crystal & symmetry & theory & second-order elastic constant C$_{44}$ [GPa] \\
\hline
KN3 & P4/mmm & DFT (LDA) & -12.67 \\